Relaxed structures from a DFT study of atomic I adsorbed on Si-terminated NiSi2(111) precovered with 1.7 PF3 per nm²

They can include metastable forms and reference structures, such as a clean host or a free molecule. Learned potentials proposed many of the starting structures, and made any amorphous part.

A slab (F6INi36P2Si72), relaxed in rev-vdW-DF2 with the first 54 atoms held:
117
Lattice="11.5344 0 0 -5.7672 9.9891 0 0 0 27.5" pbc="T T F"
Si 0 2.22 6
Si 3.845 2.22 6
Si 7.69 2.22 6
Si -1.922 5.55 6
Si 1.922 5.55 6
Si 5.767 5.55 6
Si -3.845 8.879 6
Si 0 8.879 6
Si 3.845 8.879 6
Ni 1.922 1.11 6.785
Ni 5.767 1.11 6.785
Ni 9.612 1.11 6.785
Ni 0 4.44 6.785
Ni 3.845 4.44 6.785
Ni 7.69 4.44 6.785
Ni -1.922 7.769 6.785
Ni 1.922 7.769 6.785
Ni 5.767 7.769 6.785
Si 0 0 7.57
Si 3.845 0 7.57
Si 7.69 0 7.57
Si -1.922 3.33 7.57
Si 1.922 3.33 7.57
Si 5.767 3.33 7.57
Si -3.845 6.659 7.57
Si 0 6.659 7.57
Si 3.845 6.659 7.57
Si 1.922 1.11 9.139
Si 5.767 1.11 9.139
Si 9.612 1.11 9.139
Si 0 4.44 9.139
Si 3.845 4.44 9.139
Si 7.69 4.44 9.139
Si -1.922 7.769 9.139
Si 1.922 7.769 9.139
Si 5.767 7.769 9.139
Ni 0 0 9.924
Ni 3.845 0 9.924
Ni 7.69 0 9.924
Ni -1.922 3.33 9.924
Ni 1.922 3.33 9.924
Ni 5.767 3.33 9.924
Ni -3.845 6.659 9.924
Ni 0 6.659 9.924
Ni 3.845 6.659 9.924
Si 0 2.22 10.709
Si 3.845 2.22 10.709
Si 7.69 2.22 10.709
Si -1.922 5.55 10.709
Si 1.922 5.55 10.709
Si 5.767 5.55 10.709
Si -3.845 8.879 10.709
Si 0 8.879 10.709
Si 3.845 8.879 10.709
Si -1.889 3.312 12.274
Si 1.957 3.312 12.274
Si 5.8 3.311 12.282
Si -3.811 6.639 12.274
Si 0.032 6.641 12.281
Si 3.877 6.639 12.274
Si -5.734 9.97 12.271
Si -1.887 9.97 12.274
Si 1.955 9.969 12.274
Ni 0.036 2.202 13.049
Ni -3.807 8.857 13.048
Ni 3.879 8.857 13.049
Ni 3.875 2.196 13.059
Ni 7.731 2.196 13.06
Ni -1.889 5.527 13.062
Ni 1.96 5.528 13.062
Ni 5.803 5.535 13.059
Ni 0.036 8.862 13.063
Si 0.038 4.421 13.849
Si -1.881 7.746 13.848
Si 1.957 7.746 13.849
Si 1.952 1.083 13.852
Si 5.805 1.089 13.858
Si 9.658 1.084 13.852
Si 3.883 4.418 13.857
Si 7.726 4.418 13.857
Si 5.806 7.756 13.851
Si 0.055 2.225 15.432
Si 3.859 2.166 15.444
Si 7.785 2.165 15.444
Si 5.821 5.563 15.444
Si -3.761 8.831 15.432
Si 3.87 8.83 15.433
Si -1.882 5.51 15.465
Si 1.991 5.51 15.466
Si 0.055 8.865 15.466
Ni 0.055 4.413 16.14
Ni -1.865 7.737 16.14
Ni 1.974 7.736 16.14
Ni 1.96 1.069 16.16
Ni 5.822 1.092 16.16
Ni 9.685 1.069 16.16
Ni 3.91 4.402 16.157
Ni 7.734 4.401 16.158
Ni 5.822 7.757 16.158
Si 5.822 3.299 16.802
Si -5.712 9.957 16.82
Si -1.865 3.3 16.936
Si 1.972 3.3 16.937
Si -3.789 6.63 16.935
Si 0.055 6.629 16.93
Si 3.896 6.631 16.937
Si -1.869 9.956 16.936
Si 1.977 9.955 16.936
P 5.813 3.328 19.154
P -5.726 9.933 19.204
I 0.051 6.633 19.451
F 4.61 2.644 19.892
F 7.013 2.643 19.897
F 5.814 4.725 19.866
F -4.528 9.227 19.93
F 4.602 9.229 19.919
F 0.041 1.322 19.956

A slab (F6INi36P2Si72), relaxed in rev-vdW-DF2 with the first 54 atoms held:
117
Lattice="11.5344 0 0 -5.7672 9.9891 0 0 0 27.5" pbc="T T F"
Si 0 2.22 6
Si 3.845 2.22 6
Si 7.69 2.22 6
Si -1.922 5.55 6
Si 1.922 5.55 6
Si 5.767 5.55 6
Si -3.845 8.879 6
Si 0 8.879 6
Si 3.845 8.879 6
Ni 1.922 1.11 6.785
Ni 5.767 1.11 6.785
Ni 9.612 1.11 6.785
Ni 0 4.44 6.785
Ni 3.845 4.44 6.785
Ni 7.69 4.44 6.785
Ni -1.922 7.769 6.785
Ni 1.922 7.769 6.785
Ni 5.767 7.769 6.785
Si 0 0 7.57
Si 3.845 0 7.57
Si 7.69 0 7.57
Si -1.922 3.33 7.57
Si 1.922 3.33 7.57
Si 5.767 3.33 7.57
Si -3.845 6.659 7.57
Si 0 6.659 7.57
Si 3.845 6.659 7.57
Si 1.922 1.11 9.139
Si 5.767 1.11 9.139
Si 9.612 1.11 9.139
Si 0 4.44 9.139
Si 3.845 4.44 9.139
Si 7.69 4.44 9.139
Si -1.922 7.769 9.139
Si 1.922 7.769 9.139
Si 5.767 7.769 9.139
Ni 0 0 9.924
Ni 3.845 0 9.924
Ni 7.69 0 9.924
Ni -1.922 3.33 9.924
Ni 1.922 3.33 9.924
Ni 5.767 3.33 9.924
Ni -3.845 6.659 9.924
Ni 0 6.659 9.924
Ni 3.845 6.659 9.924
Si 0 2.22 10.709
Si 3.845 2.22 10.709
Si 7.69 2.22 10.709
Si -1.922 5.55 10.709
Si 1.922 5.55 10.709
Si 5.767 5.55 10.709
Si -3.845 8.879 10.709
Si 0 8.879 10.709
Si 3.845 8.879 10.709
Si -1.89 3.311 12.274
Si 1.957 3.311 12.274
Si 5.802 3.31 12.276
Si -3.811 6.64 12.273
Si 0.034 6.64 12.278
Si 3.879 6.64 12.273
Si -5.734 9.97 12.267
Si -1.887 9.971 12.273
Si 1.956 9.969 12.273
Ni 0.035 2.195 13.059
Ni 3.88 2.198 13.063
Ni 7.728 2.196 13.064
Ni -1.888 5.528 13.061
Ni 1.961 5.529 13.062
Ni 5.804 5.531 13.062
Ni -3.811 8.861 13.056
Ni 0.037 8.86 13.064
Ni 3.884 8.86 13.061
Si 0.04 4.418 13.842
Si -1.884 7.748 13.842
Si 1.961 7.748 13.848
Si 1.96 1.088 13.855
Si 5.806 1.089 13.858
Si 9.651 1.087 13.858
Si 3.885 4.417 13.852
Si 7.727 4.416 13.854
Si 5.807 7.749 13.854
Si 0.053 2.189 15.439
Si 3.9 2.181 15.446
Si 7.752 2.183 15.45
Si 5.821 5.522 15.444
Si -3.789 8.849 15.436
Si 3.896 8.845 15.442
Si -1.873 5.509 15.456
Si 1.991 5.516 15.457
Si 0.054 8.857 15.461
Ni 0.059 4.406 16.131
Ni -1.872 7.737 16.13
Ni 1.978 7.737 16.141
Ni 1.976 1.076 16.162
Ni 5.824 1.084 16.168
Ni 9.671 1.076 16.168
Ni 3.91 4.403 16.159
Ni 7.74 4.402 16.161
Ni 5.821 7.74 16.161
Si -1.857 3.306 16.903
Si 1.973 3.304 16.879
Si 5.823 3.299 16.878
Si -3.783 6.629 16.88
Si 0.051 6.626 16.923
Si 3.893 6.631 16.905
Si -1.869 9.945 16.904
Si 1.978 9.948 16.901
Si -5.71 9.956 16.874
I 0.014 6.644 19.449
F 0.201 2.43 19.824
F -3.654 8.675 19.786
P 1.617 3.128 20.061
P -3.827 7.115 20.068
F 2.487 1.802 20.216
F 6.117 7.099 20.204
F 1.432 3.434 21.614
F -3.489 7.152 21.625

A slab (F6INi36P2Si72), relaxed in rev-vdW-DF2 with the first 54 atoms held:
117
Lattice="11.5344 0 0 -5.7672 9.9891 0 0 0 27.5" pbc="T T F"
Si 0 2.22 6
Si 3.845 2.22 6
Si 7.69 2.22 6
Si -1.922 5.55 6
Si 1.922 5.55 6
Si 5.767 5.55 6
Si -3.845 8.879 6
Si 0 8.879 6
Si 3.845 8.879 6
Ni 1.922 1.11 6.785
Ni 5.767 1.11 6.785
Ni 9.612 1.11 6.785
Ni 0 4.44 6.785
Ni 3.845 4.44 6.785
Ni 7.69 4.44 6.785
Ni -1.922 7.769 6.785
Ni 1.922 7.769 6.785
Ni 5.767 7.769 6.785
Si 0 0 7.57
Si 3.845 0 7.57
Si 7.69 0 7.57
Si -1.922 3.33 7.57
Si 1.922 3.33 7.57
Si 5.767 3.33 7.57
Si -3.845 6.659 7.57
Si 0 6.659 7.57
Si 3.845 6.659 7.57
Si 1.922 1.11 9.139
Si 5.767 1.11 9.139
Si 9.612 1.11 9.139
Si 0 4.44 9.139
Si 3.845 4.44 9.139
Si 7.69 4.44 9.139
Si -1.922 7.769 9.139
Si 1.922 7.769 9.139
Si 5.767 7.769 9.139
Ni 0 0 9.924
Ni 3.845 0 9.924
Ni 7.69 0 9.924
Ni -1.922 3.33 9.924
Ni 1.922 3.33 9.924
Ni 5.767 3.33 9.924
Ni -3.845 6.659 9.924
Ni 0 6.659 9.924
Ni 3.845 6.659 9.924
Si 0 2.22 10.709
Si 3.845 2.22 10.709
Si 7.69 2.22 10.709
Si -1.922 5.55 10.709
Si 1.922 5.55 10.709
Si 5.767 5.55 10.709
Si -3.845 8.879 10.709
Si 0 8.879 10.709
Si 3.845 8.879 10.709
Si -1.889 3.312 12.274
Si 1.957 3.311 12.274
Si 5.802 3.31 12.276
Si -3.81 6.64 12.273
Si 0.034 6.641 12.278
Si 3.879 6.64 12.273
Si -5.735 9.971 12.267
Si -1.888 9.971 12.273
Si 1.955 9.969 12.273
Ni 0.035 2.196 13.06
Ni 3.88 2.197 13.061
Ni 7.729 2.197 13.062
Ni -1.887 5.53 13.065
Ni 1.96 5.529 13.061
Ni 5.806 5.533 13.059
Ni -3.813 8.862 13.056
Ni 0.036 8.86 13.065
Ni 3.883 8.86 13.06
Si 0.04 4.419 13.846
Si 3.887 4.418 13.845
Si 1.961 7.748 13.848
Si -1.886 7.75 13.842
Si 1.959 1.089 13.856
Si 5.806 1.09 13.858
Si 9.651 1.087 13.858
Si 7.727 4.416 13.854
Si 5.806 7.75 13.853
Si 0.054 2.192 15.44
Si 3.899 2.181 15.446
Si 7.753 2.183 15.448
Si 5.829 5.526 15.442
Si 3.895 8.845 15.441
Si -3.79 8.851 15.435
Si -1.872 5.513 15.462
Si 1.994 5.512 15.458
Si 0.054 8.857 15.463
Ni 0.06 4.408 16.137
Ni 3.918 4.404 16.143
Ni -1.874 7.742 16.129
Ni 1.978 7.736 16.14
Ni 1.976 1.078 16.164
Ni 5.825 1.084 16.166
Ni 9.671 1.075 16.167
Ni 7.743 4.401 16.16
Ni 5.821 7.742 16.158
Si -1.857 3.304 16.904
Si 1.975 3.307 16.884
Si 5.824 3.299 16.873
Si -3.784 6.633 16.887
Si 0.051 6.629 16.923
Si 3.893 6.629 16.9
Si 1.977 9.947 16.902
Si -5.71 9.957 16.872
Si -1.87 9.95 16.906
I -0.049 6.682 19.437
F 5.669 5.594 19.785
F 3.748 2.674 19.966
P 2.601 3.785 20.052
P 7.047 6.313 20.175
F 6.509 7.812 20.173
F 1.39 2.808 20.404
F 2.906 4.274 21.538
F 6.962 6.066 21.745
